Simulation summary

| crystal | system | theory | remark | result |
|---|---|---|---|---|
| OH-terminated α-Al$_{2}$O$_{3}$(0001) with a bridging OH density of 15.3 nm⁻² | ordered monolayer of the silanetriol C11H26O3Si (O-H* + R-Si(OH)3 → O-Si(OH)2R* + H2O, R = undecyl) | BEEF-vdW on rev-vdW-DF2 geometries | not checked against measurements; the silanes aren't cross-linked; a small difference, which magnifies errors | grafting energy per additional molecule between grafting densities of 3.41 and 5.11 nm⁻² (negative = favourable) 0.8 eV |
| clean (0001) facet of Ru | inhibitor layer of 1-hexene (bound by BuCHCH2 → C6H11* + ½ H2), A = 1.57 nm² per cell | optB88-vdW//r2SCAN+rVV10 | r2SCAN+rVV10 missed its lab check on layers' densities and losses | reaction energy per molecule for raising the grafting density from 0 to 0.6 nm⁻² -1.45 eV; reaction energy per molecule for raising the grafting density from 0.6 to 1.3 nm⁻² -1.45 eV; reaction energy per molecule for raising the grafting density from 1.3 to 1.9 nm⁻² -1.49 eV; reaction energy per molecule for raising the grafting density from 1.9 to 2.5 nm⁻² -1.27 eV; reaction energy per molecule for raising the grafting density from 2.5 to 3.2 nm⁻² -0.69 eV; reaction energy per molecule for raising the grafting density from 3.2 to 3.8 nm⁻² -1.35 eV |
| bare Cu(111) | inhibitor layer of FC6H4NH2 (bound by FC6H4NH2 → C6H5NF* + ½ H2), 1.48 nm² cell | r2SCAN+rVV10 | this method missed its lab check on layers' densities and losses | reaction energy per molecule for raising the grafting density from 4 to 4.7 nm⁻² -0.10 eV |
| bare (001)-oriented monoclinic HfO$_{2}$ surface | ordered monolayer of the carboxylic acid C5H10O2 (R-COOH → RCOO* + H*, R = butyl, H* on a surface anion) | r2SCAN+rVV10 on rev-vdW-DF2 geometries | not checked against measurements; a small difference, which magnifies errors; at one density or more, includes a rearrangement of the surface | grafting energy per additional molecule between grafting densities of 2.53 and 3.79 nm⁻² (negative = favourable) -2.3 eV |
| bare monoclinic WO3(001) | ordered monolayer of the amine C8H19N (R-NH2 → RNH2*, R = octyl) | BEEF-vdW on rev-vdW-DF2 geometries | not checked against measurements; a small difference, which magnifies errors | grafting energy per additional molecule between grafting densities of 1.84 and 3.69 nm⁻² (negative = favourable) -1.5 eV |
| amorphous SiO$_{2}$ surface with an OH density of 4.1 nm⁻² | inhibitor layer of 2,2,6,6-tetramethyl-3,5-heptanedione (enol) (bound by Hthd + OH* → C11H19O2* + H2O), A = 1.45 nm² per cell | optB88-vdW//r2SCAN+rVV10 | r2SCAN+rVV10 missed its lab check on layers' densities and losses; one patch of a glass that a learned potential made; the slab has a lower form | reaction energy per molecule for raising the grafting density from 0 to 0.7 nm⁻² -0.48 eV |
| clean (110) facet of Mo | inhibitor layer of butylphosphonic acid (bound by BuPO3H2 → PC4H10O3* + ½ H2), A = 1.54 nm² per cell | rev-vdW-DF2//r2SCAN+rVV10 | r2SCAN+rVV10 missed its lab check on layers' densities and losses; its electronic state is in doubt | reaction energy per molecule for raising the grafting density from 5.2 to 5.9 nm⁻² -0.64 eV; reaction energy per molecule for raising the grafting density from 5.9 to 6.5 nm⁻² 3.57 eV |
| clean (110) facet of W | inhibitor layer of butanal (bound by butanal → C4H7O* + ½ H2), A = 1.48 nm² per cell | RPBE//r2SCAN+rVV10 | r2SCAN+rVV10 missed its lab check on layers' densities and losses | reaction energy per molecule for raising the grafting density from 0 to 0.7 nm⁻² -0.71 eV; reaction energy per molecule for raising the grafting density from 0.7 to 1.3 nm⁻² -0.74 eV; reaction energy per molecule for raising the grafting density from 1.3 to 2 nm⁻² -0.71 eV; reaction energy per molecule for raising the grafting density from 2 to 2.7 nm⁻² -0.15 eV; reaction energy per molecule for raising the grafting density from 2.7 to 3.4 nm⁻² 0.04 eV; reaction energy per molecule for raising the grafting density from 3.4 to 4 nm⁻² -0.10 eV |
| pristine (111) face of Cu$_{2}$O | ordered monolayer of the amine C12H27N (R-NH2 → RNH2*, R = dodecyl) | rev-vdW-DF2 | not checked against measurements; a non-stoichiometric surface may be more stable; a small difference, which magnifies errors; at one density or more, not every molecule is bonded to the surface; at one density or more, includes a rearrangement of the surface | grafting energy per additional molecule between grafting densities of 3.23 and 4.84 nm⁻² (negative = favourable) -1.5 eV |
| pristine (100) surface of TiN | inhibitor layer of hexanethiol (bound by HexSH → C6H13S* + ½ H2), A = 1.78 nm² per cell | r2SCAN+rVV10 | this method missed its lab check on layers' densities and losses | reaction energy per molecule for raising the grafting density from 3.9 to 4.5 nm⁻² -1.17 eV; reaction energy per molecule for raising the grafting density from 4.5 to 5 nm⁻² -1.83 eV; reaction energy per molecule for raising the grafting density from 5 to 5.6 nm⁻² -1.72 eV |